Calculated properties

* amorphous form of InGaZnO₄, In atom (neighbours O at 2.08, 2.09, 2.13, 2.20 and 2.27 Å; nearest metal Zn at 3.11 Å; 2.35 Å from the defect) at an O vacancy (charge +2; the missing O was bonded to 3 In and 1 Zn; nearest metals In at 2.2 Å, In at 2.4 Å, Zn at 2.5 Å, In at 2.5 Å and Zn at 3.1 Å): HSE06 ΔSCF on r²SCAN geometries (remark: not checked against measurements; a learned potential made the glass; without the cell's charged background, about 0.2 eV higher per unit of positive charge) core-electron binding energy shift ΔCEBE of In 3d from the In mean in the defect-free film 0.68 eV